Calculated properties

Ga2SeS in Cm, 2D sheet, 4 layers thick; PBE+D3(BJ) (remark: doubtful); electron affinity: 3.8 eV